{"formula": "Ni2LaAs2", "sg": "I4/mmm", "xc": "r²SCAN", "plasma frequency [eV]": 4.20, "rms Fermi velocity [×10⁵ m/s]": 4.94, "resistivity times mean free path [×10⁻¹⁶ Ω m²]": 14.3, "lowest plasma frequency [eV]": 3.99, "highest plasma frequency [eV]": 4.60, "resistivity times mean free path along best axis [×10⁻¹⁶ Ω m²]": 12.4}
{"formula": "Al2Ga8Ag3", "sg": "C2/m", "xc": "r²SCAN", "plasma frequency [eV]": 5.69, "rms Fermi velocity [×10⁵ m/s]": 8.34, "resistivity times mean free path [×10⁻¹⁶ Ω m²]": 13.6, "lowest plasma frequency [eV]": 5.09, "highest plasma frequency [eV]": 6.46, "resistivity times mean free path along best axis [×10⁻¹⁶ Ω m²]": 11.0}
{"formula": "Ti2MoAl3", "sg": "Cmmm", "xc": "r²SCAN", "plasma frequency [eV]": 4.49, "rms Fermi velocity [×10⁵ m/s]": 4.67, "resistivity times mean free path [×10⁻¹⁶ Ω m²]": 12.2, "lowest plasma frequency [eV]": 3.79, "highest plasma frequency [eV]": 4.89, "resistivity times mean free path along best axis [×10⁻¹⁶ Ω m²]": 10.8}
{"formula": "Sn4Mg2Sr3", "sg": "C2/m", "xc": "r²SCAN", "plasma frequency [eV]": 2.21, "rms Fermi velocity [×10⁵ m/s]": 5.18, "resistivity times mean free path [×10⁻¹⁶ Ω m²]": 54.3, "lowest plasma frequency [eV]": 1.54, "highest plasma frequency [eV]": 2.64, "resistivity times mean free path along best axis [×10⁻¹⁶ Ω m²]": 40.9}
{"formula": "ZnIrNiBa", "sg": "R3m", "xc": "r²SCAN", "plasma frequency [eV]": 3.36, "rms Fermi velocity [×10⁵ m/s]": 3.78, "resistivity times mean free path [×10⁻¹⁶ Ω m²]": 18.8, "lowest plasma frequency [eV]": 2.08, "highest plasma frequency [eV]": 3.85, "resistivity times mean free path along best axis [×10⁻¹⁶ Ω m²]": 14.1}
{"formula": "BiAu2Ca", "sg": "Fm-3m", "xc": "r²SCAN", "plasma frequency [eV]": 6.41, "rms Fermi velocity [×10⁵ m/s]": 8.36, "resistivity times mean free path [×10⁻¹⁶ Ω m²]": 10.9}
{"formula": "CoFrS2", "sg": "Immm", "xc": "r2SCAN+rVV10", "plasma frequency [eV]": 1.28, "rms Fermi velocity [×10⁵ m/s]": 2.69, "resistivity times mean free path [×10⁻¹⁶ Ω m²]": 81.5, "lowest plasma frequency [eV]": 0.13, "highest plasma frequency [eV]": 2.20, "resistivity times mean free path along best axis [×10⁻¹⁶ Ω m²]": 27.7}
{"formula": "Al4CoSc", "sg": "Pmma", "xc": "r²SCAN", "plasma frequency [eV]": 2.32, "rms Fermi velocity [×10⁵ m/s]": 3.05, "resistivity times mean free path [×10⁻¹⁶ Ω m²]": 32.1, "lowest plasma frequency [eV]": 2.27, "highest plasma frequency [eV]": 2.38, "resistivity times mean free path along best axis [×10⁻¹⁶ Ω m²]": 30.5}